According to r²SCAN+SOC, LaTh₃Zn₂ (#42) has an electronic density of states near the Fermi level (within about 0.2 eV) of 1.047 states/eV per atom. At the DFT-PBE level, D023-Ga₃Zr shows an electronic density of states near the Fermi level (within about 0.2 eV) of 0.257 states/eV per atom. At the DFT-PBE level, C₂GeSn₃ (#156) shows an electronic density of states near the Fermi level (within about 0.2 eV) of 0.217 states/eV per atom. At the DFT-PBE level, a (010)-oriented film of Ba₂GeSi (thickness: approx. 8 Å, indexing: ordered cell, substitution: Sb for outermost Si) shows an electronic density of states near the Fermi level (within about 0.2 eV) of 0.867 states/eV per atom. At the DFT (r2SCAN) level, the (110) surface of CsCl-type SiRu (Pm-3m) (8.2 Å film) shows an electronic density of states near the Fermi level (within about 0.2 eV) of 0.380 states/eV per atom. At the RPBE level, a (100)-oriented film of Mo₃Ti₂ (approximately 13 Å thick, {211} in cubic notation, with tantalum replacing the outermost titanium) (remark: doubtful) shows an electronic density of states near the Fermi level (within about 0.2 eV) of 0.840 states/eV per atom. At the DFT (r2SCAN) level, CoAgSn2 (Pmn21) shows an electronic density of states near the Fermi level (within about 0.2 eV) of 0.391 states/eV per atom. At the DFT-PBEsol level, D022 Al₃V (#139) (remark: doubtful) shows an electronic density of states near the Fermi level (within about 0.2 eV) of 0.216 states/eV per atom. At the DFT-PBE level, the (010) surface of ScNb2VB4 (Amm2) (8.3 Å film) shows an electronic density of states near the Fermi level (within about 0.2 eV) of 0.707 states/eV per atom. At the DFT-PBE level, the (100) surface of Au₃K₂ (#71) (7.3 Å thick) shows an electronic density of states near the Fermi level (within about 0.2 eV) of 0.351 states/eV per atom. At the DFT-PBE level, the (100) surface of Ni₂ScSi₂ (#139) (7.6 Å thick) shows an electronic density of states near the Fermi level (within about 0.2 eV) of 0.720 states/eV per atom. At the DFT-PBE level, the (110) surface of IrTe₂ (#12) (9.3 Å thick) shows an electronic density of states near the Fermi level (within about 0.2 eV) of 0.550 states/eV per atom. According to DFT-PBE, CoGeNiSi (#4) has an electronic density of states near the Fermi level (within about 0.2 eV) of 0.471 states/eV per atom. According to PW91, the (100) surface of O₂V(R) (6.8 Å thick) has an electronic density of states near the Fermi level (within about 0.2 eV) of 0.375 states/eV per atom, an electron spin polarization in an energy window around E_F of 97.85 % and a max. atomic spin moment m_s of 1.456 μB. According to DFT-PBEsol, the (112̄0) surface of CHfW (#156) (7.7 Å thick) has an electronic density of states near the Fermi level (within about 0.2 eV) of 0.698 states/eV per atom. According to DFT (LDA), the (101) surface of gamma-TiAl (P4/mmm) (9.2 Å film) has an electronic density of states near the Fermi level (within about 0.2 eV) of 1.253 states/eV per atom. According to DFT-PBEsol, the (110) surface of NiCuAl (I4mm) (6.2 Å film) has an electronic density of states near the Fermi level (within about 0.2 eV) of 0.428 states/eV per atom. According to DFT-PBE, the (100) surface of CoPdSi₂ (#4) (9.3 Å thick) has an electronic density of states near the Fermi level (within about 0.2 eV) of 0.455 states/eV per atom. According to PBE+D3(BJ), SbNbS4 (P2/m) has an electronic density of states near the Fermi level (within about 0.2 eV) of 0.197 states/eV per atom, a Voigt–Reuss–Hill shear modulus of 29.00 GPa and an E_Hill of 69.85 GPa. According to DFT-PBE, the (110) surface of LiO₂Ti (#123) (6.3 Å thick) has an electronic density of states near the Fermi level (within about 0.2 eV) of 0.273 states/eV per atom. According to DFT-PBEsol, the (101) surface of BeTa₂ (#140) (9.4 Å thick) has an electronic density of states near the Fermi level (within about 0.2 eV) of 0.802 states/eV per atom. According to optB86b-vdW, the (110) surface of Si₄TiW (#22) (8.0 Å thick) has an electronic density of states near the Fermi level (within about 0.2 eV) of 0.505 states/eV per atom. According to DFT-PBEsol, the (110) surface of Ag₂CoCu (#99) (5.8 Å thick) (remark: doubtful) has an electronic density of states near the Fermi level (within about 0.2 eV) of 0.917 states/eV per atom. At the DFT-PBEsol level, the (112̄0) surface of L11 CuPt (8.1 Å thick) shows an electronic density of states near the Fermi level (within about 0.2 eV) of 0.825 states/eV per atom. According to DFT-PBE, the (100) surface of CoLaSi (#129) (10.1 Å thick) has an electronic density of states near the Fermi level (within about 0.2 eV) of 0.561 states/eV per atom and a max. atomic spin moment m_s of 0.001 μB. At the DFT-PBE level, the (112̄0) surface of LaRu₃SbSi (#187) (11.5 Å thick) shows an electronic density of states near the Fermi level (within about 0.2 eV) of 0.824 states/eV per atom. At the DFT-PBEsol level, Pt2Pd4GeSi2 (Amm2) shows an electronic density of states near the Fermi level (within about 0.2 eV) of 0.214 states/eV per atom. At the r²SCAN+rVV10+SOC level, the (100) surface of CHf₂Si (#31) (4.8 Å thick) shows an electronic density of states near the Fermi level (within about 0.2 eV) of 0.716 states/eV per atom. At the DFT-PBEsol level, the (100) surface of MoPt2-type Ni₂V (3.7 Å thick) shows an electronic density of states near the Fermi level (within about 0.2 eV) of 1.537 states/eV per atom. At the DFT-PBE level, the (101) surface of beta-Sn (14.2 Å thick) shows an electronic density of states near the Fermi level (within about 0.2 eV) of 0.488 states/eV per atom. According to DFT-PBE, the (101̄0) surface of CdNiSn₂ (#164) (11.0 Å thick) has an electronic density of states near the Fermi level (within about 0.2 eV) of 0.446 states/eV per atom. At the DFT-PBEsol level, MoW (#25) shows an electronic density of states near the Fermi level (within about 0.2 eV) of 0.545 states/eV per atom.